amorphous InGaZnO4 with a low mass density of 4.75 g cm⁻³, Ga atom (neighbours O at 1.81, 1.83 and 1.91 Å; H at 1.64 Å; nearest metal In at 3.14 Å; 1.64 Å from the defect) at an O vacancy holding two H (charge +2; as one H on metal and a hydroxyl; the missing O was bonded to 2 In and 1 Ga; nearest metals Ga at 1.7 Å, In at 2.0 Å, In at 2.4 Å, Ga at 3.3 Å and Zn at 3.8 Å)
functional: HSE06 ΔSCF on r²SCAN geometries
remark: not checked against measurements; a learned potential made the glass; without the cell's charged background, about 0.2 eV higher per unit of positive charge
Ga 2p BE shift vs. mean Ga BE of the defect-free film: 0.49 eV

non-crystalline In–Ga–Zn oxide with [In]:[Ga]:[Zn] = 1:3:2, Ga atom (neighbours O at 1.85, 1.86 and 1.87 Å; H at 1.57 Å; nearest metal Ga at 3.03 Å; 1.57 Å from the defect) at interstitial H (charge -1; as H on metal; nearest metals Ga at 1.6 Å, Ga at 2.4 Å, Zn at 2.4 Å, Ga at 2.8 Å and Zn at 2.9 Å)
functional: LAK ΔSCF on r²SCAN geometries
remark: not checked against measurements; a learned potential made the glass; usually not the lowest form at this charge; includes a lasting rearrangement of the glass; without the cell's charged background, about 0.2 eV higher per unit of positive charge
Ga 2p BE shift vs. mean Ga BE of the defect-free film: 0.08 eV

non-crystalline In–Ga–Zn oxide with [In]:[Ga]:[Zn] = 2:1:1, Ga atom (neighbours O at 1.81, 1.86 and 1.97 Å; H at 1.56 Å; nearest metal Zn at 2.87 Å; 1.56 Å from the defect) at an O vacancy holding two H (charge 0; as two H on metals; the missing O was bonded to 2 Ga and 1 Zn; nearest metals Ga at 1.9 Å, Zn at 1.9 Å, Ga at 2.2 Å, Ga at 2.8 Å and In at 3.6 Å)
functional: HSE06 ΔSCF on r²SCAN geometries
remark: not checked against measurements; a learned potential made the glass; includes a lasting rearrangement of the glass
Ga 2p BE shift vs. mean Ga BE of the defect-free film: 0.30 eV

non-crystalline In–Ga–Zn oxide with [In]:[Ga]:[Zn] = 1:4:1, nearest metal to an H on metal at an O vacancy holding two H (charge 0)
functional: HSE06 ΔSCF on r²SCAN geometries
remark: not checked against measurements; a learned potential made the glass
average Ga 2p chemical shift at 4 gallium sites from the mean gallium binding energy in the defect-free film: -0.20 eV
lowest Ga 2p binding energy shift among 4 Ga sites with respect to the Ga average in the defect-free film: -0.57 eV
maximum ΔEB(Ga 2p) over 4 Ga-occupied sites, referenced to the mean for Ga in the defect-free film: -0.01 eV
Ga 2p binding energy shift scatter (1σ, 4 sites where the selected atom is Ga): 0.25 eV

non-crystalline In–Ga–Zn oxide with [In]:[Ga]:[Zn] = 1:1:2, nearest metal to an H on metal at an O vacancy holding one H (charge -1; with two electrons trapped on metals)
functional: r²SCAN ΔSCF
remark: not checked against measurements; a learned potential made the glass; without the cell's charged background, about 0.2 eV higher per unit of positive charge; most sites may ionize in a larger cell; some sites include a lasting rearrangement of the glass; most sites are probably less stable than at charge +1
average Ga 2p chemical shift at 5 gallium sites from the mean gallium binding energy in the defect-free film: -0.09 eV
lowest Ga 2p binding energy shift among 5 Ga sites with respect to the Ga average in the defect-free film: -0.27 eV
maximum ΔEB(Ga 2p) over 5 Ga-occupied sites, referenced to the mean for Ga in the defect-free film: 0.35 eV

amorphous SiO2 on β-Ga2O3(-201), Ga atom (bonded to 5 O at 1.82 to 2.16 Å; 0.4 Å into the β-Ga2O3 from the interface) in a stack
functional: PBEsol ΔSCF on HSE06 geometries
remark: atoms' shifts narrowly missed their lab check; one small model of the interface
Ga 2p core-level shift (CLS) referenced to the mean binding energy within the β-phase Ga2O3: -0.44 eV
initial-state part of the Ga 2p shift (relative to the mean line inside the β-Ga2O3): -0.59 eV
final-state (screening) part of the Ga 2p shift (relative to the mean line inside the β-Ga2O3): 0.15 eV

non-crystalline Al2O3 layer over a non-crystalline InGaZnO4 underlayer, Ga atom (bonded to 5 O at 1.86 to 2.02 Å; 0.9 Å into the amorphous InGaZnO4 from the interface) in a stack
functional: HSE06 ΔSCF
remark: atoms' shifts narrowly missed their lab check; one small model of the interface
Ga 2p core-level shift with respect to the mean binding energy in the a-InGaZnO4 interior: -0.21 eV

β-gallium oxide (C2/m), strontium atom occupying a gallium lattice site, charge -1, on the Ga site with 6 O at 1.94 to 2.07 Å, atom: Ga with 4 O at 1.78 to 1.86 Å, 3.4 Å from the defect
functional: r²SCAN ΔSCF
remark: such values missed their lab check, which had only other elements
Ga 2p core-level shift relative to the same site in the perfect crystal: -0.50 eV
ΔEB(Ga 2p) relative to the perfect-crystal Ga site average: -0.45 eV
initial-state contribution to the Ga 2p core-level shift relative to the same site in the perfect crystal: -0.49 eV
final-state contribution to the Ga 2p core-level shift relative to the same site in the perfect crystal: -0.01 eV

bixbyite In2O3 (Ia-3), F on O's site next to Ga on In's site, charge +1, on the In site with 6 O at 2.13 to 2.23 Å, atom: Ga with 5 O at 1.90 to 2.09 Å, part of the defect
functional: HSE06 ΔSCF on r²SCAN geometries
remark: such values missed their lab check, which had only other elements
Ga 2p binding energy minus that of gallium substituting for indium in charge state 0: 0.58 eV

non-crystalline In–Ga–Zn oxide with [In]:[Ga]:[Zn] = 1:3:6, Ga atom (neighbours O at 1.83, 1.88 and 1.94 Å; H at 1.57 Å; nearest metal Zn at 3.04 Å; 1.57 Å from the defect) at an O vacancy holding one H (charge -1; as H on metal; the missing O was bonded to 1 Ga and 3 Zn; nearest metals Zn at 1.4 Å, Zn at 1.4 Å, Zn at 1.6 Å, Zn at 3.4 Å and Zn at 3.4 Å)
functional: r²SCAN ΔSCF
remark: not checked against measurements; a learned potential made the glass; metals trap two of the electrons, and in HSE06 such forms are almost never as stable as charge +1; without the cell's charged background, about 0.2 eV higher per unit of positive charge
Ga 2p BE shift vs. mean Ga BE of the defect-free film: -0.26 eV

amorphous Ga-Zn oxide (Ga:Zn = 5:1), Ga atom (neighbours O at 1.81, 1.82 and 1.84 Å; H at 1.56 Å; nearest metal Ga at 2.81 Å; 1.56 Å from the defect) at an O vacancy holding two H (charge +2; as one H on metal and a hydroxyl; the missing O was bonded to 3 Ga; nearest metals Ga at 1.8 Å, Ga at 1.9 Å, Ga at 2.2 Å, Ga at 3.4 Å and Ga at 3.7 Å)
functional: r²SCAN ΔSCF
remark: not checked against measurements; a learned potential made the glass; without the cell's charged background, about 0.2 eV higher per unit of positive charge
Ga 2p BE shift vs. mean Ga BE of the defect-free film: 0.46 eV

HfO2 film on the Ga-terminated GaAs(001) substrate, Ga atom (bonded to 2 O at 1.82 to 1.88 Å and 2 As at 2.39 to 2.42 Å; 0.8 Å into the GaAs from the interface) in a stack
functional: PBEsol ΔSCF on HSE06 geometries
remark: atoms' shifts narrowly missed their lab check; one small model of the interface
Ga 2p XPS peak shift toward higher binding energy from the average position inside the GaAs: -0.03 eV
gallium 2p binding energy shift excluding final-state effects, measured from the average line inside the GaAs: -0.57 eV
screening contribution to the Ga 2p binding energy shift relative to the average in the GaAs interior: 0.54 eV